Calculated properties

Crystal; Space group; Case; measured; Theory; Remark; E_surf [J m⁻²]
LaSO; Cmce; (110) slab, 8.0 Å film; -; r2SCAN+D3(BJ); -; 1.2
CsCl-type GaCo; -; (110) slab, 8.2 Å film; -; WC; doubtful: it includes the strain energy of another functional's geometry; 1.9
Nb2CN; Imm2; (100) slab, 7.5 Å film; -; DFT (PBE); -; 2.7
3C-Ag; -; (111) slab, 16.4 Å film; Ag (Fm-3m): mean surface energy = 1.14 J/m² (crystal-vapour); MEAM (force field); -; 0.8
wurtzite MgTe; P63mc; (10-10) surface, 16.0 Å film; -; DFT (PBEsol); doubtful: it includes the strain energy of another functional's geometry; 0.4
pyrite-type GeO2; -; (001) slab, 7.1 Å film; -; DFT (PBE); -; 1.1
NiSi; Pmmn; (010) surface, 11.4 Å film; -; PET-OMAD-S (machine-learned potential); -; 1.9
tetragonal SiS2; I-42d; (110) slab, 11.4 Å film; -; PET-OMat-S (machine-learned potential); -; 0.6
NiO; Fm-3m; (001) surface, 10.2 Å film; -; DFT (PBE); doubtful: it includes the strain energy of another functional's geometry; 0.1
TaNb3; Fm-3m; (110) surface, 4.7 Å film; -; PET-OMAD-S (machine-learned potential); -; 2.2
M'-YTaO4; P2/c; (010) surface, 16.6 Å film; -; MACE-MPA-0+D3(BJ) (machine-learned potential); -; 0.9
Ag3Al; Pmmn; (100) surface, 9.2 Å film; -; DFT (LDA); doubtful: it includes the strain energy of another functional's geometry; 1.3
FeCoB2; P21/m; (010) surface, 9.0 Å film; -; DFT (PBE); -; 3.0
TiO2(B); C2/m; (001) slab, 12.5 Å film; TiO2 (rutile, P42/mnm): mean surface energy = 2.2 J/m² (surface enthalpy); revPBE; -; 0.3
NiAs-type SnCu; P6_3/mmc; (10-10) slab, 7.1 Å film; -; DFT (r2SCAN); -; 0.9
GeSi3O8; Immm; (010) slab, 9.1 Å film; -; PET-OMat-S+D3(BJ) (machine-learned potential); -; 1.6